Calculated properties

formula; symmetry; case; method; remark; result
3C polytype of SiC (F-43m) with cadmium substituting for 6.25% of the silicon at a dopant density of 3.0×10²¹ cm⁻³; -; periodically repeated neutral dopants, lattice constants fixed at the undoped r2SCAN values, no SOC; HSE06 on r2SCAN geometries; "not checked against measurements; its carriers are neither clearly free nor bound; the valence band edge is ill-defined"; "shift of the lowest majority-spin VBM-derived level upon doping -0.645 eV; spectral weight of the lowest majority-spin VBM-derived level 33 %; shift due to doping of the second-lowest majority-spin level arising from the splitting of the valence band maximum (VBM) 0.250 eV; host VBM character of the second-lowest VBM-derived majority-spin level 57 %"
AlTa2C; P63/mmc; Ni replacing C; r2SCAN; not checked against measurements; Ni impurity formation energy, referenced to bulk Ni and diamond 4.51 eV
the reaction N2H4* → 2 NH2* on Ir(111) precovered with 1.9 acac per nm²; -; 1.61 nm² cell, acac: acetylacetonate; harmonic transition-state theory on RPBE//rev-vdW-DF2; any barrier to entering the layer is left out; log10 γ (reaction probability per gas-phase collision with the surface, no blocking by the layer, 300 °C) -0.9
H3PO4-facilitated reaction of water with Si(SiH3)3-SiH3 (a silicon cluster model) that breaks the Si–Si bond in aqueous solution; -; microsolvated by 3 extra waters, 1 mol/L etchant, associative route; LC-ωPBE-D3(BJ)/SMD//B3LYP-D4; this method missed its lab check; "Gibbs free energy of the reactant complex relative to the separated reactants at 25 °C 22.8 kJ/mol; G_rel of the 1st intermediate (adduct, T = 25 °C, referenced to separated reactants) 163.8 kJ/mol; ΔG(separated reactants → TS2) for Si–Si bond cleavage at 25 °C 182.3 kJ/mol; Gibbs free energy change at 25 °C from the separated reactants to the second intermediate, with the bond broken and a new group bonded to the central atom 170.1 kJ/mol; ΔG of the product complex vs. separated reactants (25 °C) -0.3 kJ/mol"
Si2H6* on Si-terminated tetragonal WSi2(112) with O* preadsorbed at 12.9 nm⁻²; -; supercell area of 1.24 nm²; RPBE//rev-vdW-DF2; "the same calculation in rev-vdW-DF2 missed its lab check on clean surfaces; the surface itself rearranges; may include a further rebuilding of the surface"; Ead (negative = bound) 0.26 eV
Ti2AlN; P63/mmc; B trapped at a vacancy of Al, B next to 6 Al and 6 Ti, including the vacancy's formation, B taken from B2H6 with release of H2, removed Al referred to the pure element; r2SCAN+rVV10 on rescaled r2SCAN geometries; not checked against measurements; "heat of solution without zero-point correction 2.32 eV; energy of dissolution (r2SCAN ZPVE included) 1.91 eV"
FeCl2(10-14) surface; -; reaction Fe* + Cl* + CH4(g) → Fe(CH3)* + HCl(g) at a top Fe atom (originally bonded to 5 Cl), 1.50 nm² supercell; RPBE//r2SCAN+rVV10; "not checked against measurements; its electronic state is in doubt"; energy change on ligand uptake 2.32 eV
amorphous indium gallium zinc oxide with an atomic ratio of In:Ga:Zn = 3:1:2; -; "O atom (bonded to 3 In and 1 Zn; 2.86 Å from the defect) at an O vacancy with one H 2.8 Å away (charge -1; as H on metal; the missing O was bonded to 1 In, 1 Ga and 2 Zn; the metals nearest to the vacant site are Ga at 1.5 Å, In at 1.8 Å, Zn at 2.7 Å, Zn at 2.9 Å and Zn at 3.0 Å)"; HSE06 on r2SCAN geometries; "such values missed their lab check; a learned potential made the glass; it may ionize in a larger cell; metals trap two of the electrons, and in HSE06 such forms are almost never as stable as charge +1"; oxygen-17 quadrupolar coupling C_Q 2.59 MHz
Hf(NH2)Cp2 adsorbed on Hf/N-terminated HfN(100); -; -; rev-vdW-DF2; this method missed its lab check; formation energy w.r.t. Hf(s) + CH4(g) + NH3(g) + H2(g) 7.33 eV
Nb4N3; I4/mmm; dissolved Cd, rich limits set by the pure elements or spontaneous vacancies, ignoring other compounds; RPBE on r2SCAN geometries; the same calculation in r2SCAN missed its lab check; "equilibrium activation energy for diffusion by the Nb vacancy mechanism, relative to its most stable site (Nb-rich limit) 4.49 eV; equilibrium Ea for Nb-vacancy-assisted diffusion from the ground-state site, N-rich 3.12 eV"
platinum vacancy on Si-terminated I4/mmm Pt2Si(110); -; non-reconstructed surface, lowest-γ termination; PBEsol; the same calculation in r2SCAN missed its lab check on pure metals' adatoms; "migration barrier parallel to [-110] 1.01 eV; Q∥ (E_f + Em) for diffusion parallel to [-110], stoichiometric crystal at 300 °C 1.60 eV"
clean GaN(0001)-2×2 with Ga adatoms; -; neutral Y atom on Ga's site, 1.05 nm² cell; r2SCAN+rVV10; "this method missed its lab check; includes a rearrangement of the surface; the dopant has lost some of that site's bonds"; E_seg(5→adatom) (negative = favourable) 1.62 eV
amorphous In-Ga oxide (In:Ga = 1:5); -; "O atom (bonded to 3 Ga; 3.92 Å from the defect) at an O vacancy (charge +2; the missing O was bonded to 3 Ga; nearest metals Ga at 1.6 Å, Ga at 2.0 Å, Ga at 2.1 Å, In at 2.9 Å and Ga at 3.6 Å)"; LAK on r2SCAN geometries; "such values missed their lab check; a learned potential made the glass"; oxygen-17 quadrupolar coupling C_Q 5.91 MHz
AlH(dmap) adsorbed on Al-terminated NiAl(100); -; dmap: 1-dimethylamino-2-propoxide; rev-vdW-DF2; -; "intramolecular C–O bond length of the adsorbed species 1.44 Å; intramolecular Al–N bond length of the adsorbed species 2.08 Å; longest C–N bond in the adsorbed species 1.49 Å; intramolecular Al–H bond length of the adsorbed species 1.82 Å"
ZrC; Fm-3m; Sn replacing C, element-rich limits at μi = μi(pure element) or where a vacancy formation energy reaches zero, other compounds neglected; r2SCAN; not checked against measurements; "heat of solution of bulk tin at the Zr-rich limit 4.69 eV; heat of solution of bulk tin at the C-rich limit 5.83 eV"
splitting of surface-bound CH3OH into surface-bound CH3O and H on the molybdenum (321) surface already carrying 2.4 cyclopentadienyl ligands per square nanometer; -; supercell area of 1.67 nm²; harmonic transition-state theory on r2SCAN+rVV10//rev-vdW-DF2; "the same calculation in rev-vdW-DF2 missed its lab check on clean surfaces' barriers; the layer has a lower arrangement that the search missed; any barrier to entering the layer is left out"; log10 γ (reaction probability per gas-phase collision with the surface, no blocking by the layer, 300 °C) 0.0
hydroxylated bixbyite In2O3(111) surface with a bridging OH density of 3.4 nm⁻²; -; "reaction O-H* + O-In(acac)2* → (O)2In(acac)* + Hacac (later ligand exchange; following O-H* + In(acac)3 → O-In(acac)2* + Hacac; the grafted In is bonded to one O and one OH of the surface), 1.78 nm² supercell"; r2SCAN+rVV10; may be largely strain; length of the newly formed In-O bond in the product 2.15 Å
reaction of WO2ClF with HF to form WO2F2 and HCl in the gas phase; -; -; ωB97M-V//ωB97X-D3(BJ); this method missed its lab check on activation energies; activation enthalpy at 298 K relative to the separated reactants on the singlet surface 27.8 kJ/mol
wurtzite CdS (P63mc) with Br on 2.78% of the S sites (5.5×10²⁰ cm⁻³); -; periodic array of neutral dopants, at the undoped r2SCAN+rVV10 lattice, no spin-orbit coupling; r2SCAN; the same calculation in HSE06 missed its lab check; "free-carrier optical mass for light polarised along c (rigid-band host, equal electron concentration) 0.354 m_e; optical effective mass perpendicular to the c axis (undoped host, rigid bands, same electron concentration) 0.387 m_e"
subsurface H interstitial in Ti5Si3(0001) (Si/Ti termination); -; H areal density 2.1 nm⁻², energetically preferred site between 2.15 and 4.3 Å deep; rev-vdW-DF2; -; "H local vibrational mode (LVM) frequency, lowest of three, host frozen 667 cm^-1; middle of three vibrational eigenfrequencies with only the H atom free to move 675 cm^-1; highest of the three vibrational frequencies of H (host atoms fixed) 695 cm^-1"
HfSi2; Cmcm; C49 structure with c < a < b, stretched along [001], all other stresses fully relaxed; r2SCAN; -; elastic modulus E in the small-strain limit 254 GPa
amorphous indium gallium zinc oxide with an atomic ratio of In:Ga:Zn = 3:2:1; -; "O atom (bonded to 2 In and 1 Ga; to 2 In and 2 Ga without the defect; 2.90 Å from the defect) at an O vacancy holding one H (charge +1; as H on metal; the missing O was bonded to 1 In, 2 Ga and 1 Zn; nearest metals Ga at 1.9 Å, In at 2.4 Å, Zn at 2.5 Å, Ga at 2.6 Å and Ga at 3.5 Å)"; HSE06 on r2SCAN geometries; "such values missed their lab check; a learned potential made the glass"; oxygen-17 quadrupolar coupling C_Q 2.06 MHz
interstitial O in amorphous Ga-Zn oxide (Ga:Zn = 1:2); -; -; HSE06; "a learned potential made the glass; not checked against measurements; it may sooner change its charge at some sites; a lower hop is often missed"; standard deviation over sites of the lowest single-hop barrier (charge -2, the spare oxide ion moves on) 0.35 eV
A-La2O3; -; C replacing O, total magnetic moment 1 μB for q = +3 and 2 μB for q = +2, metastable configuration at q = +3; HISS; "one charge is never the lowest (negative U); the host also self-traps holes; such values missed their lab check"; "vertical emission energy for recombination of a valence band hole with the defect in charge state +2 1.12 eV; optical ionization energy (vertical) for hole detrapping from charge +3 3.71 eV"
Ge(111), with one H on each top Ge atom; -; "etch step (*Ge)GeF3 + HF(g) + H2O(g) → *GeH + GeF4(g) + H2O(g) (HF breaking the last Ge-Ge back bond, with H2O as the proton's relay; once the site has reacted with 2 HF), 1.25 nm² cell"; RPBE//r2SCAN+rVV10; "r2SCAN+rVV10 missed its lab check on barriers; a barrierless path may exist; a lower path may exist; other bonds change too"; "activation barrier relative to the adsorbed reactants 2.32 eV; energy of the transition state with respect to the infinitely separated reactants 1.99 eV"
fluorinated wurtzite ZnO(10-10) with 11.9 F per nm²; -; "Si atom (in ClH2Si; bonded to 2 H and Cl, and to F of the surface) of reacted SiH2Cl2 (split into ClFH2Si (with F from the slab, with no bond to the surface) and Cl (on Zn)), θ = 0.75 nm⁻²"; r2SCAN+rVV10; "the surface is metastable, as it has a lower form; other products may be lower"; "internuclear distance of the silicon-hydrogen bond 1.47 Å; internuclear distance of the silicon-chlorine bond 2.02 Å; Si–F bond length to the surface 1.62 Å; height relative to the topmost heavy atom of the surface before adsorption 1.7 Å"
pre-reactive complex in the gas-phase reaction of RuF5 with CH3CH(CH3)OH forming Ru(CH3CH(CH3)O)F4 and HF; -; spin-3/2 state; r2SCAN-D4//ωB97X-D3(BJ); not checked against measurements; enthalpy minus the summed enthalpies of the isolated reactants, all at 298 K -175.3 kJ/mol
NiSi; Pnma; MnP structure type (b < a < c), uniform triaxial tension; r2SCAN; -; "elastic strain energy per atom at an average linear strain of 0.8% 3.6 meV atom⁻¹; elastic strain energy per atom at an average linear strain of 2% 22.0 meV atom⁻¹; elastic strain energy per atom at an average linear strain of 4% 82.8 meV atom⁻¹; elastic strain energy per atom at an average linear strain of 6% 173.7 meV atom⁻¹"
hydroxylated α-cristobalite SiO2(101) with 4.9 single silanols per nm²; -; "reaction O-SbCl2* + H2S → O-SbCl(SH)* + HCl (co-reactant's ligand exchange; following O-H* + SbCl3 → O-SbCl2* + HCl; the grafted Sb is bonded to one O of the surface), 1.63 nm² supercell"; r2SCAN+rVV10; -; "Bader charge of the reacting Sb atom at the transition state 1.75 e; Bader charge of the reacting Cl atom at the transition state -0.65 e; Bader charge of the reacting S atom at the transition state -0.20 e; Bader charge of the reacting H atom at the transition state 0.28 e"
InGaZnO4 with an amorphous structure; -; reaction Zn-O + NH3 → Zn-NH2 + H-O of one molecule with one Zn-O bond, post-reaction, one 1.97 Å Zn–O bond taken as typical, attacked Zn bonded to 5 O, leaving O to 1 Zn and 3 In angled at 92°, 115°, 139° from the bond; r2SCAN+rVV10; "a learned potential made the glass; other bonds change too; the attacked bond doesn't fully break"; "d(Zn–O) between the attacked and leaving atoms 2.02 Å; d(Zn–N) between the attacked atom and the N from the molecule 1.96 Å; N(molecule)–H(transferred) distance 3.43 Å; separation between the departing oxygen and the hydrogen being transferred 1.01 Å"
Si-O bond cleavage in Si(CF3)(OH)2-OSiH3 by HF2⁻ in water (cluster model of a low-k film or silane monolayer); -; microsolvated by 3 extra waters, 1 mol/L etchant, associative route; PBE0-D3(BJ)/SMD//B3LYP-D4; this method missed its lab check; "Gibbs free energy of the reactant complex relative to the separated reactants at 25 °C 0.2 kJ/mol; Gibbs free energy change at 25 °C from the separated reactants to transition state 1 (Si-F bond-forming step) 22.3 kJ/mol; G_rel of the 1st intermediate (adduct, T = 25 °C, referenced to separated reactants) -8.9 kJ/mol; Gibbs free energy of the second intermediate (adduct) relative to the separated reactants at 25 °C 22.4 kJ/mol; G(TS3, Si-O breaking) − ΣG(isolated reactants) at 25 °C 22.7 kJ/mol; ΔG of the product complex vs. separated reactants (25 °C) -16.4 kJ/mol"
cyclo[CCHCHCHCH] adsorbed on Sc/Si-terminated ScSi(010) (axes c < a < b); -; -; rev-vdW-DF2; this method missed its lab check; ΔEf [CH4(g)/H2(g) reference] 4.79 eV